Calculated properties

LuYO$_{4}$ (#8) / DFT (LDA) (remark: doubtful: it includes the strain energy of another functional's geometry) / heat of formation -3.38 eV atom⁻¹
ZrNi$_{2}$Si$_{2}$ (#139) / SevenNet-l3i5 (machine-learned potential) / heat of formation -0.83 eV atom⁻¹
FePt$_{5}$Zn$_{4}$ (#123) / MACE-MPA-0 (machine-learned potential) / heat of formation -0.50 eV atom⁻¹
HfTa2Ge2 (P4/mbm) / PET-MAD-S 1.6 (machine-learned potential) / heat of formation -0.46 eV atom⁻¹